Computed values

Task: estimate the PBE0@PBE result for rhombohedral AlBAs₂(112̄0) surface [R3m] (9.2 Å film).
Answer: computed electronic band gap 1.60 eV

Task: estimate the LDA result for a neutral v_{C} center (site 2 of 2) in trigonal W₂C [P3̄1m] (27-atom cell).
Answer: N(E) within ~0.4 eV of E_F 0.514 states/eV per atom

Task: estimate the PBEsol result for TaW [P2/m].
Answer: N(E) within ~0.2 eV of E_F 0.737 states/eV per atom

Q: What does SevenNet-l3i5 (machine-learned potential) give for Te substituting for S in lautite (CuAsS) [Pnma] (1 in 8)?
A: The substitutional energy is 0.48 eV.